At the HSE06 on r2SCAN+rVV10 geometries level, polar orthorhombic HfO2 (space group 29) with cation-site Lu at 6.25% and compensating O vacancies on 1.56% of the O sublattice (uniform switching with polar-spacer interchange, (111) film, ε_biax = 0%, one quasirandom Hf30Lu2O63 cell) (remark: not checked against measurements) shows an activation barrier for ferroelectric switching of 63.5 meV per formula unit. At the optB86b-vdW on r2SCAN geometries level, Au on Ir's site in IrO2 in P42/mnm (rich limits set by the pure elements or spontaneous vacancies, ignoring other compounds) (remark: not checked against measurements) shows an Au impurity formation energy in the Ir-rich limit, referenced to bulk Au of 3.37 eV and an Au impurity formation energy in the O-rich limit, referenced to bulk Au of 0.53 eV. At the GGA-PBEsol level, the band of the twist of CH2 bonded to two C (mixed with the bend of NH bonded to two Si; the lower in wavenumber of 2 such; one mode per cell) at the reacting site after the step Ru(chd)(CO)3 → Ru(chd)(CO)2* + CO (chd = 1,3-cyclohexadiene) on β-Si3N4(0001) with 6.0 NH2 and 6.0 NH per nm² (1.5 nm² cell) (remark: not checked against measurements; the product may have lower forms) shows an integrated IR absorption intensity per cell, polarised along the surface normal of 1.7 km/mol. According to ωB97M-V//r2SCAN+rVV10, the reaction GeH3SiH3(g) + H* → GeH3* + SiH4(g) (exchange with a surface group; the molecule's Ge atom gives one of its own H atoms to the leaving group, and takes the surface's) at a surface Ge atom on (2×1) phase of H-covered Ge(001) (2.56 nm² supercell) (remark: not checked against measurements) has an E_ads of the unreacted molecule (negative = bound) of -0.51 eV, a reaction energy from separated reactants to separated products of -0.43 eV, an energy change from separated reactants to products still adsorbed on the surface of -0.72 eV and an energy required to desorb the gaseous product of 0.29 eV. At the TASK on r2SCAN geometries level, GaSb (F-43m) with Tl on 3.12% of the Ga sites (5.5×10²⁰ cm⁻³) (periodic array of neutral dopants, at the undoped r2SCAN+rVV10 lattice, no spin-orbit coupling) (remark: not checked against measurements) shows an EV(doped) − EV(undoped) with the host cores aligned of 0.033 eV, an unfolded spectral weight of the valence band maximum of 98 %, a projection of the VBM state onto Tl of 1.2 %, a CBM shift upon doping, with host-core alignment of -0.004 eV, a CBM spectral weight of 100 % and a Tl contribution to the conduction band minimum of 1.9 %. According to HISS, C on O's site near the interface of amorphous HfO2 on amorphous InGa3Zn2O8 (1.9 Å into the amorphous InGa3Zn2O8 from interface 1) (remark: one site in one model; shallow levels aren't counted; includes a wider rearrangement of the stack) has a stable charge state at the VBM of amorphous InGa3Zn2O8 of 6 e and an equilibrium defect charge in the n-type limit, EF = EC of amorphous InGa3Zn2O8 of 4 e. According to GGA-PBEsol, a supported Mn_6 cluster on 1L HfS2 (1T polytype) (lowest-energy geometry found, no chemical reaction with the support) (remark: the same calculation in r2SCAN+rVV10 missed its lab check) has a per-atom dissociation energy of the supported cluster into isolated adatoms of -0.29 eV, a binding energy of one atom to the rest of the adsorbed cluster, relative to an isolated adatom (positive if bound) of -0.09 eV, a binding energy per atom relative to free atoms (positive = bound) of 3.12 eV, a binding energy relative to separate adsorbed clusters of 4 and 2 atoms (positive if bound) of 0.66 eV and a binding energy relative to separate adsorbed clusters of 3 and 3 atoms (positive if bound) of -0.10 eV. According to HSE06 on r2SCAN geometries, an O atom (bonded to 3 In at 2.01 to 2.05 Å) in amorphous indium-gallium oxide (3:1 In:Ga) (no defects, quench #5) (remark: such values missed their lab check; a learned potential made the glass) has a ¹⁷O quadrupolar coupling constant C_Q of 5.33 MHz. At the G0W0@ωB97X-D3(BJ)//ωB97X-D3(BJ) level, gaseous MoOFCl (name: chlorofluorooxomolybdenum) (remark: not checked against measurements) shows an ionisation energy of occupied level 1, counted from the highest, degenerate levels grouped of 9.8 eV, an ionisation energy of occupied level 2, counted from the highest, degenerate levels grouped of 10.2 eV, an ionisation energy of occupied level 3, counted from the highest, degenerate levels grouped of 12.2 eV, an ionisation energy of occupied level 4, counted from the highest, degenerate levels grouped of 12.3 eV, an ionisation energy of occupied level 5, counted from the highest, degenerate levels grouped of 12.9 eV and an ionisation energy of occupied level 6, counted from the highest, degenerate levels grouped of 13.1 eV. At the HSE level, a Ge atom (bonded to 1 O at 1.78 Å and 3 Ge at 2.47 to 2.54 Å; 1.5 Å from the defect's centre; 1.2 Å into the Ge from the interface) at an O vacancy (charge 0; 0.1 Å into the amorphous GeO2 from the interface) in a stack of GeO2 on Ge(001) (remark: one small model of the interface) shows a ground-state IAO charge of Ge of 0.44 e. At the rev-vdW-DF2 level, an isolated Ru atom on a WSe2 monolayer under 3% in-plane biaxial tensile strain (remark: the same calculation in r2SCAN+rVV10 missed its lab check on metal adatoms) shows an atomic adsorption energy with respect to the isolated atom (negative means binding) of -2.691 eV. At the r2SCAN on HSE06 geometries level, Sc on Al's site next to interstitial N in wurtzite AlN in P63mc (charge +1, spin 1, about Cs symmetry, nucleus: Sc with 6 N at 2.02 to 2.55 Å, part of the defect, 2.14 Å from the atom with the most spin) (remark: not checked against measurements) shows an eQV_zz/h at the ⁴⁵Sc nucleus of -39.4 MHz.